{"formula": "(0001) trigonal Zr2SrCN2 surface", "sg": "P-3m1, trigonal", "xc": "DFT-r2SCAN", "γ_surf [J m⁻²]": 1.54}
{"formula": "monoclinic InHgKRb2TeS3", "sg": "P21/c, monoclinic", "case": "V_S defect", "xc": "the study of a defect in HSE06 (with r2SCAN's lattice and size correction)", "HSE06 donor charge transition level below the conduction band minimum [eV]": 1.90, "HSE06 acceptor ionisation energy of the defect, measured from the top of the valence band [eV]": 2.28, "energy distance from the anion vacancy's deepest charge transition level to the closer band edge with the HSE06 hybrid functional [eV]": 0.54}
{"formula": "monoclinic Cd3PbSi2O9", "sg": "P21/c, monoclinic", "xc": "DFT-r2SCAN", "magnetic moment [μB per atom]": 0.00}
{"formula": "tetragonal HgTi2H", "sg": "P4/nmm, tetragonal", "xc": "DFT-r2SCAN", "magnetic moment [μB per atom]": 0.00}
{"formula": "triclinic Sn9Cd11Li18SbHS39", "sg": "P1, triclinic", "xc": "DFT-HSE06", "theoretical band gap with SOC [eV]": 2.64}
{"formula": "hexagonal Be3SrO4", "sg": "P-62c, hexagonal", "xc": "DFT-r2SCAN", "crystallographic density Dx [g/cm³]": 3.65, "cohesive energy [eV atom⁻¹]": 6.06}
{"formula": "orthorhombic gallium orthoarsenate", "sg": "Cmcm, orthorhombic", "xc": "r2SCAN+rVV10", "incompressibility [GPa]": 112}
{"formula": "monoclinic MgPtO4H2", "sg": "P21/c, monoclinic", "xc": "DFT-r2SCAN", "G [GPa]": 88, "Young's modulus of elasticity [GPa]": 224}